Computed values

When a neutral vacancy on the In sublattice (V_In) in tetragonal Ag5InSn (space group #123) (28-atom cell, from the pure elements) is calculated with r²SCAN (remark: doubtful), the formation energy E_f is 1.11 eV.